DFT results

Compound; Space group; Case; Functional; Result
AuSb2S2; No. 2; Cd-for-Au substitution (CdAu), 1 out of 6; HSE12s; electronic DOS in a window of about ±0.4 eV centered on the Fermi energy 0.188 states/eV per atom
Zr3Pd2In; No. 123; -; GGA-PBEsol; electronic DOS in a window of about ±0.4 eV centered on the Fermi energy 0.912 states/eV per atom
HfCo2NiSi5; No. 156; Ge-for-Si substitution (GeSi) (site 5 of 5), 1 out of 20; r2SCAN+rVV10; electronic DOS in a window of about ±0.4 eV centered on the Fermi energy 0.348 states/eV per atom
TiAl3 (titanium trialuminide); No. 139; Ta-for-Al substitution (TaAl) (site 5 of 5), 8.33% Ta doping; GGA-PBEsol; electronic DOS in a window of about ±0.4 eV centered on the Fermi energy 0.466 states/eV per atom
SrRu2GeAs; No. 107; neutral Sr vacancy defect (VSr), 25-atom supercell; HSE03; electronic DOS in a window of about ±0.4 eV centered on the Fermi energy 0.438 states/eV per atom
Ag2Al; No. 189; neutral Al self-interstitial (Al_i), 27-atom supercell; r²SCAN; electronic DOS in a window of about ±0.4 eV centered on the Fermi energy 0.238 states/eV per atom
PdZrWSe6; -; As-for-Se substitution (AsSe) (site 4 of 6) in a sheet, 1 out of 18; r²SCAN; electronic DOS in a window of about ±0.4 eV centered on the Fermi energy 0.255 states/eV per atom
Pt5Al3; No. 55; Pd-for-Pt substitution (PdPt) (next to 5 Al and 7 Pt), 1 out of 20; HSE; electronic DOS in a window of about ±0.4 eV centered on the Fermi energy 0.232 states/eV per atom
Mg2ScZn; No. 99; neutral Zn-on-Mg antisite (ZnMg) (12-fold site), 32-atom supercell; r²SCAN; electronic DOS in a window of about ±0.4 eV centered on the Fermi energy 0.622 states/eV per atom
Si6C; No. 160; Al-for-C substitution (AlC) (site 1 of 2), 1 out of 8; AM05; electronic DOS in a window of about ±0.4 eV centered on the Fermi energy 0.137 states/eV per atom
ScHfMo4; F-43m; neutral Hf-on-Sc antisite, 24-atom cell; r²SCAN; electronic DOS in a window of about ±0.4 eV centered on the Fermi energy 0.710 states/eV per atom
LaPt2Al3; No. 191; -; TM; electronic DOS in a window of about ±0.4 eV centered on the Fermi energy 0.524 states/eV per atom
Ni2ZrGe2; No. 129; Si-for-Ge substitution (SiGe) (5-fold site), 1 out of 16; r²SCAN; electronic DOS in a window of about ±0.4 eV centered on the Fermi energy 0.497 states/eV per atom
Ca4Mg; No. 87; -; r²SCAN; electronic DOS in a window of about ±0.4 eV centered on the Fermi energy 1.041 states/eV per atom
La2Pd4GaAs3; No. 115; neutral interstitial B (B_i), 30-atom supercell; HSE; electronic DOS in a window of about ±0.4 eV centered on the Fermi energy 0.324 states/eV per atom
La4Pt; No. 87; Ag-for-Pt substitution (AgPt), 1 out of 5; r2SCAN+SOC; electronic DOS in a window of about ±0.4 eV centered on the Fermi energy 1.240 states/eV per atom
LaAl; No. 63; -; r2SCAN-L; electronic DOS in a window of about ±0.4 eV centered on the Fermi energy 0.680 states/eV per atom
V7Ni6; No. 166; Fe-for-vanadium substitution (Fe_V) (6-fold site), 1 out of 28; HSE12s; electronic DOS in a window of about ±0.4 eV centered on the Fermi energy 0.727 states/eV per atom
AuAgIn4; P4/mmm; Li substituting for Ag, 1 in 4; GGA-PBEsol; electronic DOS in a window of about ±0.4 eV centered on the Fermi energy 0.341 states/eV per atom
Hf2Zn3In; Fmmm; -; r2SCAN+SOC; electronic DOS in a window of about ±0.4 eV centered on the Fermi energy 0.436 states/eV per atom
MnNiCo6B4; No. 38; -; r²SCAN; "electronic DOS in a window of about ±0.4 eV centered on the Fermi energy 0.659 states/eV per atom; spin polarization near E_F -48.70 %; max. atomic spin moment m_s 3.160 μ_B; excess enthalpy over a mechanical mixture of Fmm2 MnCo3B2 and Fmm2 NiCo3B2 5.261 meV atom⁻¹"
ScPdIn5; No. 123; neutral Sc vacancy defect (VSc), 28-atom supercell; HSE; electronic DOS in a window of about ±0.4 eV centered on the Fermi energy 0.295 states/eV per atom
ScRu2RhGa4; R-3m; Al substituting for Ga (next to 6 Ga, 3 Rh, 4 Ru and 1 Sc), 1 in 16; r²SCAN; electronic DOS in a window of about ±0.4 eV centered on the Fermi energy 0.312 states/eV per atom
MoCo5; No. 167; neutral Mo vacancy defect (VMo), 36-atom supercell; GGA-PBEsol; "electronic DOS in a window of about ±0.4 eV centered on the Fermi energy 1.291 states/eV per atom; spin polarization near E_F -29.86 %; total spin magnetic moment of the cell 33.08 μ_B; max. atomic spin moment m_s 1.468 μ_B"